Computed values

YSc₅In₂N₈ (#160), neutral antisite Sc on the In sublattice (site 2 of 2), 48-atom cell, from the pure elements
functional: r²SCAN
formation enthalpy: -4.48 eV